Computed values

formula & space group & system & method & remark & result \\
\hline
tetragonal ordered SrYO$_2$I$_{0.5}$Br$_{0.5}$ & P4mm & superlattice with 1/1 periodicity & HSE06 & - & volume per atom 22 A^3/atom \\
orthorhombic ordered Cu$_2$GeSe$_{1.5}$S$_{1.5}$ & Pmm2 & superlattice with 2/2 periodicity & r2SCAN & - & ρ 5.097 g/cm3; average nearest-neighbour interatomic distance 2.308 Å; unit-cell edge length a 3.872 Å; cell parameter along the b axis 11.40 Å; lattice parameter c 10.81 Å; mean S–neighbor distance (4 nearest neighbors) 2.292 Å \\
MgSnSi2O6 & - & sheet, two layers, parallel, Sn over Si & HSE06+D3 & - & theoretical direct gap E$_g$,dir 3.768 eV; interlayer binding energy E$_b$ of the two sheets 0.160 J/m^2 \\
rhombohedral MgOSc$_2$ & R-3m & - & r2SCAN & - & N(E) within ~0.4 eV of E$_F$ 0.595 states/eV per atom \\
Ti6TaNb & P21/m & 2 + 2 superlattice & PET-OMAD-S (machine-learned potential) & doubtful: it relaxed to a cell whose proportions differ from the given one's by over 8% & VRH shear modulus G 41.36 GPa; isotropic Young's modulus in the Voigt–Reuss–Hill (VRH) scheme 111.7 GPa; Poisson's ratio (Hill) 0.350; polycrystalline longitudinal elastic wave velocity v$_l$ 5.114 km s⁻¹; v$_t$ (polycrystal) 2.455 km s⁻¹; elastic-constant Debye temperature T$_D$ 319.8 K \\
monoclinic CoIrNi$_2$Si$_6$V$_2$ & Pc & superlattice with 2/2 periodicity & PBE0 & - & theoretical electronic band gap 1.2 eV \\
orthorhombic ordered Ba$_{0.5}$Ca$_{0.5}$O$_2$ & Cmmm & superlattice with 1/1 periodicity & r2SCAN & - & enthalpy of formation -2.0 eV atom⁻¹ \\
rhombohedral ordered Cd$_{0.5}$Hg$_{0.5}$Se$_{0.5}$S$_{0.5}$ & R3m & superlattice with 1/1 periodicity & PBEsol & - & N(E) within ~0.4 eV of E$_F$ 0.387 states/eV per atom \\